HSE predicts that Sr₂As₂O₂Se₃ (C2) has a theoretical direct gap E_g^dir of 2.67 eV.
r2SCANh predicts that ordered Mg₀.₂₅Cd₀.₇₅O₂ (R-3) has a theoretical direct gap E_g^dir of 3.49 eV and a crystal density of 5.86 g/cc.
HSE06+D3 predicts that Na₂LaBiTe₄ (C2/m) has a theoretical direct gap E_g^dir of 2.13 eV, a crystal density of 6.02 g/cc and an E_hull (compound itself excluded from the hull) of 8 meV atom⁻¹.
r2SCANh gives Rb₂LiYP₂ (P-4m2) a theoretical direct gap E_g^dir of 2.99 eV, a crystal density of 3.17 g/cc and an E_hull (compound itself excluded from the hull) of -3 meV atom⁻¹.
r²SCAN gives Be₂InF₇ (C2/m) a theoretical direct gap E_g^dir of 6.68 eV.
HSE predicts that PbMg6O8 (Cmmm) has a theoretical direct gap E_g^dir of 3.55 eV.
HSE predicts that AuPO₄ (C2/c) has a theoretical direct gap E_g^dir of 3.62 eV, a crystal density of 5.51 g/cc and an E_hull (compound itself excluded from the hull) of -104 meV atom⁻¹.
HSE gives AuScO₂ (P6₃/mmc) a theoretical direct gap E_g^dir of 3.01 eV and a crystal density of 8.22 g/cc.
HSE predicts that Tl₂CO₃ (Cmc2₁) has a theoretical direct gap E_g^dir of 3.72 eV.
HSE predicts that Mn₂HfZrO₆ (R3) has a theoretical direct gap E_g^dir of 4.59 eV.
HSE gives Na₂HoScO₄ (R-3m) (remark: 4f levels left out) a theoretical direct gap E_g^dir of 6.20 eV.
HSE gives ZnBe4O5 (I-4) a theoretical direct gap E_g^dir of 6.89 eV.
HSE gives ThNiSn (F-43m) a theoretical direct gap E_g^dir of 0.61 eV.
HSE gives Na₃YZnS₄ (R3m) a theoretical direct gap E_g^dir of 2.87 eV.
r2SCAN+U gives Cr₇V₃O₁₆ (P1) a theoretical direct gap E_g^dir of 0.83 eV.
r2SCAN+U gives Li₂MoO₂ (Immm) a theoretical direct gap E_g^dir of 1.86 eV.
HSE predicts that CsB₂O₃F (P3) has a theoretical direct gap E_g^dir of 6.72 eV and a crystal density of 3.64 g/cc.
HSE gives Pb₂OF₂ (P-3m1) a theoretical direct gap E_g^dir of 2.50 eV.
GGA-PBE predicts that NaBF₄ (F-43m) has a theoretical direct gap E_g^dir of 7.13 eV.
r²SCAN predicts that LiCaZr₂F₁₁ (P1) has a theoretical direct gap E_g^dir of 7.02 eV.
r²SCAN predicts that Pb2PdTeO6 (R-3) has a theoretical direct gap E_g^dir of 1.04 eV.
HSE predicts that HgF₂ (P-3m1) has a theoretical direct gap E_g^dir of 2.82 eV.
HSE gives BiSiSe3 (R-3) a theoretical direct gap E_g^dir of 1.30 eV.
HSE gives KNiCl₃ (Imma) a theoretical direct gap E_g^dir of 3.66 eV.
HSE predicts that Tl₃SbS₄ (I-43m) has a theoretical direct gap E_g^dir of 2.22 eV.
HSE predicts that La₂CuInSe₅ (Cmc2₁) has a theoretical direct gap E_g^dir of 0.60 eV.
r2SCAN+U gives BaCo4TcO7 (F-43m) a theoretical direct gap E_g^dir of 1.53 eV.
HSE predicts that RbAl(SeO4)2 (P-1) has a theoretical direct gap E_g^dir of 6.01 eV.
r2SCAN+U predicts that Mn₅TeO₈ (R-3m) has a theoretical direct gap E_g^dir of 0.49 eV.
HSE gives Na2NiSe2 (Cmc21) a theoretical direct gap E_g^dir of 2.46 eV.
LAK gives K4ZnP2 (R-3m) a theoretical direct gap E_g^dir of 1.48 eV.
HSE gives HgSc₂F₈ (C2/m) a theoretical direct gap E_g^dir of 5.57 eV.